TiSi2 (Fddd), C54 structure, axes b < a < c, in shear on (011) along [01-1], other stresses relaxed
functional: PBEsol
remark: past the first instability in r2SCAN
true shear stress (at 21% shear strain): 21.7 GPa
true shear stress (at 24.5% shear strain): 22.5 GPa
true shear stress (at 28% shear strain): 22.4 GPa
true shear stress (at 31.5% shear strain): 22.0 GPa

Si (elemental silicon) (Fd-3m), periodically ordered alloy containing 1 Sb_Si per 16 Si lattice sites, neutral Si15Sb supercell, space group F-43m, (111)[11-2] shear, all other stress components relaxed
functional: r²SCAN
true shear stress (at 21% shear strain): 6.29 GPa
true shear stress (at 24.5% shear strain): 7.14 GPa
true shear stress (at 28% shear strain): 7.63 GPa
true shear stress (at 31.5% shear strain): 7.99 GPa
true shear stress (at 35% shear strain): 8.06 GPa
true shear stress (at 38.5% shear strain): 8.09 GPa

Al (aluminium) (Fm-3m), shear plane (111), shear direction [11-2], constant isotropic confining pressure 4 GPa, all other stresses relaxed, stress and strain zeroed after pressurization
functional: RPBE
remark: past the first instability in r2SCAN
true shear stress (at 17.5% shear strain): 3.68 GPa
true shear stress (at 19.3% shear strain): 3.75 GPa
true shear stress (at 21% shear strain): 3.69 GPa
true shear stress (at 22.8% shear strain): 3.54 GPa
true shear stress (at 24.5% shear strain): 3.31 GPa

TaN (P-6m2), WC-type structure, in shear on (10-10) along [0001], other stresses relaxed
functional: r²SCAN
true shear stress (at 15.4% shear strain): 27.5 GPa
true shear stress (at 17.5% shear strain): 26.9 GPa
true shear stress (at 21% shear strain): 24.4 GPa

AlN (aluminium nitride) (P63mc), periodically ordered alloy containing 1 Cd_Al per 8 Al lattice sites, B4 parent lattice, cell formula Al7CdN8, cell symmetry P3m1, total charge 0, shear plane (10-10), shear direction [-12-10], all other stresses zero
functional: RPBE
true shear stress (at 1.4% shear strain): 1.11 GPa
true shear stress (at 3.5% shear strain): 2.81 GPa
true shear stress (at 7% shear strain): 5.66 GPa
true shear stress (at 10.5% shear strain): 8.39 GPa
true shear stress (at 14% shear strain): 10.8 GPa
true shear stress (at 17.5% shear strain): 12.8 GPa

ZnO (zinc monoxide) (P63mc), wurtzite phase, under pure shear stress on the (10-10) plane in the [0001] direction
functional: PBEsol
true shear stress (at 1.4% shear strain): 0.51 GPa
true shear stress (at 3.5% shear strain): 1.27 GPa
true shear stress (at 7% shear strain): 2.54 GPa
true shear stress (at 10.5% shear strain): 3.81 GPa
true shear stress (at 14% shear strain): 5.08 GPa
true shear stress (at 17.5% shear strain): 6.34 GPa

GaAs (F-43m), ordered alloy with Al on 1 of 4 Ga sites, neutral Ga3AlAs4 cell of symmetry P-43m, in shear on (111) along [11-2], other stresses relaxed
functional: r²SCAN
true shear stress (at 21% shear strain): 5.43 GPa
true shear stress (at 24.5% shear strain): 5.84 GPa
true shear stress (at 28% shear strain): 6.14 GPa
true shear stress (at 31.5% shear strain): 6.35 GPa
true shear stress (at 35% shear strain): 6.38 GPa
true shear stress (at 38.5% shear strain): 6.37 GPa

MgO (magnesium monoxide) (Fm-3m), shear plane (111), shear direction [-1-12], remaining stresses zero
functional: PBEsol
true shear stress (at 1.4% shear strain): 1.58 GPa
true shear stress (at 3.5% shear strain): 3.86 GPa
true shear stress (at 7% shear strain): 7.31 GPa
true shear stress (at 10.5% shear strain): 10.2 GPa
true shear stress (at 14% shear strain): 12.5 GPa

Ge (germanium) (Fd-3m), shear plane (110), shear direction [1-10], remaining stresses zero
functional: RPBE
true shear stress (at 1.4% shear strain): 0.46 GPa
true shear stress (at 3.5% shear strain): 1.14 GPa
true shear stress (at 7% shear strain): 2.24 GPa
true shear stress (at 10.5% shear strain): 3.26 GPa
true shear stress (at 14% shear strain): 4.15 GPa
true shear stress (at 17.5% shear strain): 4.83 GPa

InP (indium monophosphide) (F-43m), shear plane (001), shear direction [100], remaining stresses zero
functional: r²SCAN
remark: past the peak, where the crystal may have given way
true shear stress (at 30.6% shear strain): 5.64 GPa

RuAl (ruthenium monoaluminide) (Pm-3m), relaxed shear on the (110) plane in the [001] direction at a fixed hydrostatic pressure of −2 GPa, stress and strain measured from equilibrium at that pressure
functional: RPBE
true shear stress (at 1.4% shear strain): 1.61 GPa
true shear stress (at 3.5% shear strain): 3.99 GPa
true shear stress (at 7% shear strain): 7.70 GPa
true shear stress (at 10.5% shear strain): 10.9 GPa
true shear stress (at 14% shear strain): 13.2 GPa
true shear stress (at 17.5% shear strain): 14.8 GPa

CeO2 (ceric oxide) (Fm-3m), fluorite structure, (001)[110] shear, other stress components relaxed
functional: r²SCAN
true shear stress (at 1.4% shear strain): 0.76 GPa
true shear stress (at 3.5% shear strain): 1.91 GPa
true shear stress (at 7% shear strain): 3.75 GPa
true shear stress (at 10.5% shear strain): 5.48 GPa
true shear stress (at 14% shear strain): 7.06 GPa
true shear stress (at 17.5% shear strain): 8.40 GPa

C (Fd-3m), under a constant hydrostatic pressure of 8 GPa, in shear on (111) along [11-2], other stresses relaxed, stress and strain counted from the hydrostatic state
functional: PBEsol
true shear stress (at 21% shear strain): 80.9 GPa
true shear stress (at 24.5% shear strain): 87.1 GPa
true shear stress (at 28% shear strain): 91.6 GPa
true shear stress (at 31.5% shear strain): 94.7 GPa
true shear stress (at 35% shear strain): 91.5 GPa

Fe (elemental iron) (Im-3m), shear plane (110), shear direction [1-11], remaining stresses zero
functional: r²SCAN
remark: functionals differ widely for this metal
true shear stress (at 19.2% shear strain): 5.43 GPa
true shear stress (at 21% shear strain): 5.20 GPa

Ru (P63/mmc), under a constant hydrostatic pressure of 8 GPa, in shear on (0001) along [1-100], other stresses relaxed, stress and strain counted from the hydrostatic state
functional: r²SCAN
true shear stress (at 1.4% shear strain): 2.98 GPa
true shear stress (at 3.5% shear strain): 7.35 GPa
true shear stress (at 7% shear strain): 13.9 GPa
true shear stress (at 10.5% shear strain): 18.2 GPa
true shear stress (at 12.2% shear strain): 19.2 GPa
true shear stress (at 14% shear strain): 19.0 GPa

W (wolfram) (Im-3m), shear plane (112), shear direction [-1-11], constant isotropic confining pressure 4 GPa, all other stresses relaxed, stress and strain zeroed after pressurization
functional: PBEsol
true shear stress (at 19.2% shear strain): 18.7 GPa
true shear stress (at 21% shear strain): 18.0 GPa

SiC (carborundum) (P63mc), 4H structure, (11-22)[11-2-3] shear strain applied, other strain components free to relax
functional: RPBE
true shear stress (at 1.4% shear strain): 2.45 GPa
true shear stress (at 3.5% shear strain): 6.22 GPa
true shear stress (at 7% shear strain): 12.7 GPa
true shear stress (at 10.5% shear strain): 19.5 GPa
true shear stress (at 14% shear strain): 26.3 GPa
true shear stress (at 17.5% shear strain): 33.1 GPa

La2O3 (lanthanum sesquioxide) (P-3m1), A-type structure, in shear on (11-20) along [0001], other stresses relaxed
functional: PBEsol
remark: the indices depend on the axes' setting, which may be turned 180° about c from the usual one
true shear stress (at 1.4% shear strain): 0.62 GPa
true shear stress (at 3.5% shear strain): 1.52 GPa
true shear stress (at 7% shear strain): 2.97 GPa
true shear stress (at 10.5% shear strain): 4.22 GPa
true shear stress (at 14% shear strain): 5.16 GPa
true shear stress (at 17.5% shear strain): 5.63 GPa

SiO2 (silicon(IV) oxide) (P3121), α-quartz type, relaxed shear deformation along [0001] on (11-20)
functional: PBEsol
remark: the indices depend on the axes' setting, which may be turned 180° about c from the usual one
true shear stress (at 1.4% shear strain): 0.62 GPa
true shear stress (at 3.5% shear strain): 1.55 GPa
true shear stress (at 7% shear strain): 2.89 GPa
true shear stress (at 8.8% shear strain): 3.49 GPa
true shear stress (at 9.6% shear strain): 3.64 GPa

Mo (Im-3m), in shear on (001) along [100], other stresses relaxed
functional: r²SCAN
true shear stress (at 1.4% shear strain): 1.41 GPa
true shear stress (at 3.5% shear strain): 3.66 GPa
true shear stress (at 7% shear strain): 7.42 GPa
true shear stress (at 10.5% shear strain): 11.0 GPa
true shear stress (at 14% shear strain): 14.7 GPa
true shear stress (at 17.5% shear strain): 17.8 GPa

Ta (Im-3m), under a constant hydrostatic pressure of 4 GPa, in shear on (112) along [-1-11], other stresses relaxed, stress and strain counted from the hydrostatic state
functional: PBEsol
true shear stress (at 1.4% shear strain): 0.93 GPa
true shear stress (at 3.5% shear strain): 2.27 GPa
true shear stress (at 7% shear strain): 4.38 GPa
true shear stress (at 10.5% shear strain): 5.78 GPa
true shear stress (at 14% shear strain): 6.66 GPa

NiSi (nickel monosilicide) (Pnma), MnP prototype, b < a < c setting, pure shear stress on (100) along [010], other strains free to relax
functional: RPBE
remark: the structure may change to another form before the highest stress; not well converged with the k-mesh, so an early peak may not be real
true shear stress (at 10.1% shear strain): 10.2 GPa
true shear stress (at 10.5% shear strain): 10.5 GPa
true shear stress (at 12.2% shear strain): 11.3 GPa
true shear stress (at 14% shear strain): 11.6 GPa
true shear stress (at 15.8% shear strain): 11.9 GPa
true shear stress (at 17.5% shear strain): 11.9 GPa

Rh (Fm-3m), under a constant hydrostatic pressure of 8 GPa, in shear on (111) along [11-2], other stresses relaxed, stress and strain counted from the hydrostatic state
functional: r²SCAN
true shear stress (at 17.5% shear strain): 13.3 GPa

Nb (columbium) (Im-3m), shear plane (123), shear direction [-1-11], remaining stresses zero
functional: r²SCAN
remark: the structure may change to another form before the highest stress
true shear stress (at 2.4% shear strain): 0.17 GPa
true shear stress (at 3.5% shear strain): 0.33 GPa
true shear stress (at 5.2% shear strain): 0.92 GPa
true shear stress (at 7% shear strain): 1.64 GPa
true shear stress (at 10.5% shear strain): 3.28 GPa
true shear stress (at 14% shear strain): 4.75 GPa

LiNbO3 (lithium metaniobate) (R3c), LiNbO3 prototype, fully relaxed shear in the (0001)[-1100] slip system
functional: PBEsol
true shear stress (at 1.4% shear strain): 0.83 GPa
true shear stress (at 3.5% shear strain): 2.19 GPa
true shear stress (at 7% shear strain): 4.75 GPa
true shear stress (at 10.5% shear strain): 7.20 GPa
true shear stress (at 14% shear strain): 9.22 GPa
true shear stress (at 17.5% shear strain): 10.3 GPa

Ir (Fm-3m), under a constant hydrostatic pressure of 8 GPa, in shear on (111) along [11-2], other stresses relaxed, stress and strain counted from the hydrostatic state
functional: r²SCAN
true shear stress (at 1.4% shear strain): 3.13 GPa
true shear stress (at 3.5% shear strain): 7.66 GPa
true shear stress (at 7% shear strain): 14.2 GPa
true shear stress (at 10.5% shear strain): 19.2 GPa

TiN (titanium(III) nitride) (Fm-3m), shear plane (001), shear direction [100], remaining stresses zero
functional: PBEsol
true shear stress (at 21% shear strain): 33.8 GPa
true shear stress (at 24.5% shear strain): 37.4 GPa
true shear stress (at 28% shear strain): 39.7 GPa
true shear stress (at 29.8% shear strain): 40.0 GPa
true shear stress (at 31.5% shear strain): 39.7 GPa
true shear stress (at 35% shear strain): 36.7 GPa

WSi2 (I4/mmm), C11b structure, in shear on (011) along [100], other stresses relaxed
functional: RPBE
true shear stress (at 1.4% shear strain): 2.74 GPa
true shear stress (at 3.5% shear strain): 6.79 GPa
true shear stress (at 7% shear strain): 13.2 GPa
true shear stress (at 10.5% shear strain): 18.9 GPa
true shear stress (at 14% shear strain): 23.1 GPa

GaN (gallium mononitride) (P63mc), wurtzite phase, under pure shear stress on the (11-22) plane in the [-1-123] direction
functional: r²SCAN
true shear stress (at 1.4% shear strain): 1.76 GPa
true shear stress (at 3.5% shear strain): 4.42 GPa
true shear stress (at 7% shear strain): 8.61 GPa
true shear stress (at 10.5% shear strain): 12.3 GPa
true shear stress (at 14% shear strain): 15.6 GPa
true shear stress (at 17.5% shear strain): 18.2 GPa

Al2O3 (aluminum(III) oxide) (R-3c), corundum structure, (0001)[2-1-10] shear, all other stress components relaxed
functional: PBEsol
true shear stress (at 1.4% shear strain): 1.96 GPa
true shear stress (at 3.5% shear strain): 4.86 GPa
true shear stress (at 7% shear strain): 9.47 GPa
true shear stress (at 10.5% shear strain): 13.6 GPa
true shear stress (at 14% shear strain): 16.8 GPa
true shear stress (at 17.5% shear strain): 18.7 GPa

SrTiO3 (Pm-3m), cubic perovskite structure, in shear on (110) along [001], other stresses relaxed
functional: RPBE
remark: in r2SCAN the structure is unstable, or nearly so, even before it's strained
true shear stress (at 21% shear strain): 21.8 GPa
true shear stress (at 24.5% shear strain): 25.0 GPa
true shear stress (at 28% shear strain): 27.8 GPa
true shear stress (at 31.5% shear strain): 30.1 GPa
true shear stress (at 35% shear strain): 31.9 GPa
true shear stress (at 38.5% shear strain): 32.9 GPa

MoSi2 (moly disilicide) (I4/mmm), C11b phase, sheared on the (110) plane in the [1-11] direction with the other stresses relaxed, hydrostatic pressure fixed at 4 GPa, stress and strain measured from the hydrostatically loaded state
functional: RPBE
true shear stress (at 21% shear strain): 27.8 GPa
true shear stress (at 24.5% shear strain): 28.8 GPa
true shear stress (at 28% shear strain): 28.4 GPa
true shear stress (at 31.5% shear strain): 26.3 GPa